According to r2SCAN meta-GGA, Ti6GaC (R-3) (species: Br Cl2 F2) has an energy given off on taking up solid Br of 2.06 eV per Br atom, a first-stage gravimetric Br uptake capacity of 129.9 %, an exothermicity of the Cl2 uptake reaction of 5.62 eV per molecule, a first-step gravimetric Cl2 capacity of 19.2 %, an exothermicity of the F2 uptake reaction of 9.98 eV per molecule and a first-step gravimetric F2 capacity of 15.4 %.